DFT results

Task: estimate the DFT-PBE result for Hf2GeSiO8 in I-4.
Answer: formation energy per atom -2.86 eV atom⁻¹

Q: What does DFT-PBEsol give for Y2GeSiO7 in Cm (remark: doubtful: it includes the strain energy of another functional's geometry)?
A: The formation energy per atom is -2.96 eV atom⁻¹.